| formula | case | method | remark | segregation energy from a substitutional site in bulk Rh (negative if bound) (most stable site) [eV] |
|---|---|---|---|---|
| Ta at the Σ5 symmetric tilt grain boundary on the (210) plane with [001] tilt axis in fcc Rh | area per solute atom of 0.81 nm² | RPBE | the same calculation in r2SCAN missed its lab check | -0.09 |